Calculated properties

BeCN2(100) (I-4m2) (8.9-Å-thick slab) was studied in HISS, where its computed min. direct gap equals 6.099 eV.